* diffusion of the Si vacancy along the coincidence interface of tetragonal MoSi2(110) with Ti-terminated TiN(111), matched at 4:9 surface cells, rotated by 0.1°, TiN strained by 0.9% and 0.6%: DFT-PBEsol (remark: the same calculation in r2SCAN missed its lab check; an idealized interface) segregation energy referenced to the identical defect in bulk MoSi$_{2}$ (negative values favor segregation) -1.35 eV
* diffusion of the Si vacancy along the (211) twin boundary in C11b MoSi2: DFT-r2SCAN (remark: not checked against measurements) segregation energy referenced to the identical defect in bulk MoSi$_{2}$ (negative values favor segregation) -1.43 eV